First-principles data

We ran HSE06 on r2SCAN geometries on an H atom (neighbours Zn at 1.68 Å (which has 2 O), In at 1.90 Å (4 O); nearest O at 2.78 and 2.80 Å) at an O vacancy holding one H (charge 0; as H on metal; the missing O was bonded to 1 In and 2 Zn; nearest metals Zn at 1.9 Å, In at 2.4 Å, Zn at 2.9 Å, Ga at 3.1 Å and Ga at 3.4 Å) in amorphous InGaZnO4 of low density (5.24 g/cm³) (remark: not checked against measurements; a learned potential made the glass; the structure isn't a minimum in HSE06; this form is never the stable one in HSE06) and found that its isotropic part of the ¹H hyperfine tensor is 40.5 MHz, its principal value of A(¹H) with the smallest magnitude is 35.7 MHz, its middle eigenvalue of the ¹H hyperfine matrix (ordered by magnitude) is 37.5 MHz and its largest-magnitude eigenvalue of the ¹H hyperfine matrix is 48.4 MHz.
We ran DFT (r2SCAN) on an H atom (neighbours Ga at 1.61 Å (which has 3 O), Ga at 2.16 Å (3 O); nearest O at 2.60 and 2.69 Å) at an O vacancy holding one H (charge 0; as H on metal; the missing O was bonded to 3 Ga; nearest metals Ga at 1.8 Å, Ga at 1.9 Å, Ga at 2.1 Å, Ga at 3.1 Å and Ga at 3.3 Å) in non-crystalline Ga2O3 (remark: not checked against measurements; a learned potential made the glass; this form is never the stable one in HSE06) and found that its isotropic part of the ¹H hyperfine tensor is 111 MHz, its principal value of A(¹H) with the smallest magnitude is 98.0 MHz, its middle eigenvalue of the ¹H hyperfine matrix (ordered by magnitude) is 100 MHz and its largest-magnitude eigenvalue of the ¹H hyperfine matrix is 133 MHz.
When an H atom (neighbours Zn at 1.68 Å (which has 4 O), In at 1.82 Å (5 O); nearest O at 2.45 and 2.65 Å) at an O vacancy holding one H (charge 0; as H on metal; the missing O was bonded to 1 In, 1 Ga and 1 Zn; nearest metals In at 2.0 Å, Zn at 2.1 Å, Ga at 2.5 Å, Ga at 3.2 Å and Zn at 3.5 Å) in a-In–Ga–Zn–O with cation ratio In:Ga:Zn = 1:2:1 is calculated with DFT (r2SCAN) (remark: not checked against measurements; a learned potential made the glass; this form is never the stable one in HSE06), the isotropic part of the ¹H hyperfine tensor is 7.3 MHz, the principal value of A(¹H) with the smallest magnitude is 6.0 MHz, the middle eigenvalue of the ¹H hyperfine matrix (ordered by magnitude) is 6.7 MHz and the largest-magnitude eigenvalue of the ¹H hyperfine matrix is 9.2 MHz.